Q: What does r2SCAN meta-GGA give for orthorhombic Mn₃In₂Si (Cmmm, no. 65) (remark: doubtful: the cells may differ in a second way, such as a distortion that only some of them made, so their differences needn't come from the stated change)?
A: The avg. NN distance at the In site (12 neighbors) is 2.964 angstrom.